monoclinic Y6BiSe5(010) slab (C2/m), 12.3 Å thin film by HSE06 → density of states within about 0.2 eV of the Fermi level 0.354 states/eV per atom
V3MnGa2C2 (P3m1), neutral H interstitial, 32-atom cell, from the pure elements by vdW-DF-cx (remark: doubtful: it includes the strain energy of another functional's geometry) → defect formation energy 0.33 eV
Ba3HfTi2O9 (P-3m1), Ni substituting for Ti, 1 in 4 by r²SCAN → substitution energy 8.50 eV
tetragonal Rh5PtNi2 (I4/mmm), neutral Ni vacancy, 32-atom cell, μ_i = μ_i(pure element) by PBEsol → defect formation energy 1.87 eV